CrIr in Pnma / r2SCAN / ΔE_f: -0.17 eV/atom
Sc3MgC in P63/mmc / r2SCAN / ε′(633 nm): 0.62 / imaginary part of the dielectric function at 633 nm: 13
Mg2Zr5O12 in P-1 / r²SCAN shifted to the HSE06 gap / refractive index n (λ → ∞): 2.02 / electronic part of the relative permittivity (ε_el): 4.09 / refractive index at 589 nm: 2.06 / zero-frequency electronic birefringence Δn(0): 0.050 / birefringence at 589 nm: 0.054 / Abbe number: 42
MnV6Ge in No. 200 / r2SCAN / DOS(E_F): 0.76 per eV per atom